When the etch step (*Si)GeI3 + HCl(g) → *SiH + GeI3Cl(g) (HCl breaking the last Ge-Si back bond) on Si(111), with one H on each top Si atom (1.15 nm² cell) is calculated with transition-state theory on r²SCAN+rVV10 (remark: this method missed its lab check on barriers; a lower path may exist), the log10 of the reaction rate per free site (s⁻¹) from the gas at 1 Torr and 25 °C is -33.4, the log10 of the reaction rate per free site (s⁻¹) from the gas at 1 Torr and 250 °C is -17.8, the log10 of the reaction rate per free site (s⁻¹) from the gas at 1 Torr and 600 °C is -9.3, the lg(k/s⁻¹) at 25 °C, reactant already adsorbed is -27.9 and the lg(k/s⁻¹) at 250 °C, reactant already adsorbed is -10.8.

When the etch step (*NH)3SiF + HF(g) → (*NH)2SiF2 + *NH2 (HF breaking the Si-N back bond; NH in place of three of the site's O neighbours) on hydroxylated (101) surface of α-cristobalite SiO<sub>2</sub> with 4.9 single silanol groups nm⁻² (1.63 nm² cell) is calculated with transition-state theory on ωB97M-V//r²SCAN+rVV10 (remark: r2SCAN+rVV10 missed its lab check on barriers), the log10 of the reaction rate per free site (s⁻¹) from the gas at 1 Torr and 25 °C is -7.2, the log10 of the reaction rate per free site (s⁻¹) from the gas at 1 Torr and 250 °C is -3.2, the log10 of the reaction rate per free site (s⁻¹) from the gas at 1 Torr and 600 °C is -1.1, the lg(k/s⁻¹) at 25 °C, reactant already adsorbed is -7.0, the lg(k/s⁻¹) at 250 °C, reactant already adsorbed is 1.1 and the lg(k/s⁻¹) at 600 °C, reactant already adsorbed is 5.3.

When the reaction SiH2Cl2(g) → SiHCl2* + H* (dissociative adsorption) at the two atoms of one dimer (bare Ge and bare Ge) on otherwise H-saturated Ge(001)(2×1) (2.56 nm² cell) is calculated with transition-state theory on rev-vdW-DF2//r²SCAN+rVV10 (remark: r2SCAN+rVV10 missed its lab check on barriers), the log10 of the reaction rate per free site in s⁻¹ from the gas at 1 Torr and 300 °C is -1.1, the log10 of the reaction rate per free site in s⁻¹ from the gas at 1 Torr and 400 °C is -0.7, the log10 of the reaction rate per free site in s⁻¹ from the gas at 1 Torr and 500 °C is -0.4, the common logarithm of the rate constant in s⁻¹ for the adsorbed reactant to cross the barrier at 300 °C is 6.6, the common logarithm of the rate constant in s⁻¹ for the adsorbed reactant to cross the barrier at 400 °C is 7.3 and the common logarithm of the rate constant in s⁻¹ for the adsorbed reactant to cross the barrier at 500 °C is 7.9.

When the etch step (*Ge)2(*GeH)SiF + HF(g) → (*Ge)2SiF2 + *GeH2 (HF breaking the Si-Ge dimer bond) on Si<sub>0.5</sub>Ge<sub>0.5</sub>(100)-(2×1), with one H on each dimer atom (at a site where one Si atom starts bonded to F at 1.61, Ge at 2.38, Ge at 2.39, Ge at 2.45 Å, 1.22 nm² cell) is calculated with transition-state theory on RPBE//r²SCAN+rVV10 (remark: r2SCAN+rVV10 missed its lab check on barriers; one random arrangement of the alloy), the log10 of the reaction rate per free site (s⁻¹) from the gas at 1 Torr and 25 °C is -18.8, the log10 of the reaction rate per free site (s⁻¹) from the gas at 1 Torr and 250 °C is -9.3 and the log10 of the reaction rate per free site (s⁻¹) from the gas at 1 Torr and 600 °C is -4.2.

When the reaction GaCH3(g) + H* → GaH(CH3)* (insertion in a surface bond) at a surface Ga atom on H-covered GaN(0001) (H on three top atoms in four, 1.05 nm² cell) is calculated with transition-state theory on rev-vdW-DF2//r²SCAN+rVV10 (remark: not checked against measurements), the log10 of the reaction rate per free site in s⁻¹ from the gas at 1 Torr and 900 °C is 4.3, the log10 of the reaction rate per free site in s⁻¹ from the gas at 1 Torr and 1100 °C is 4.0, the common logarithm of the rate constant in s⁻¹ for the adsorbed reactant to cross the barrier at 700 °C is 5.8, the common logarithm of the rate constant in s⁻¹ for the adsorbed reactant to cross the barrier at 900 °C is 7.0 and the common logarithm of the rate constant in s⁻¹ for the adsorbed reactant to cross the barrier at 1100 °C is 7.9.

When the reaction SiH2Cl2(g) → SiHCl2* + H* (dissociative adsorption) at two neighbouring atoms of a step's edge (bare C and bare C) on H-covered 4H-SiC(0001) with bilayer steps, apart from the reacting sites (2.62 nm² cell) is calculated with transition-state theory on RPBE//r²SCAN+rVV10 (remark: r2SCAN+rVV10 missed its lab check on barriers; a spin crossing wasn't calculated), the log10 of the reaction rate per free site in s⁻¹ from the gas at 1 Torr and 1100 °C is 0.5, the log10 of the reaction rate per free site in s⁻¹ from the gas at 1 Torr and 1350 °C is 0.9 and the log10 of the reaction rate per free site in s⁻¹ from the gas at 1 Torr and 1600 °C is 1.2.